## Cs4BaBr6 (R-3c), +3.6% uniaxial strain along [11-20]
PBE results
average volume per atom: 48 Å³/atom

## ordered Hg$_{0.5}$Zn$_{0.5}$S (Cm, No. 8), -1.5% uniaxial strain along [010]
MACE-MPA-0+D3(BJ) (machine-learned potential) results
average volume per atom: 22 Å³/atom

## Ba$_{2}$RuNbO$_{6}$ (P4/mmm, No. 123)
SevenNet-l3i5 (machine-learned potential) results
average volume per atom: 14 Å³/atom

## Na$_{3}$SbAs$_{2}$Br$_{2}$ (Fmm2, No. 42)
PBEsol results
average volume per atom: 26 Å³/atom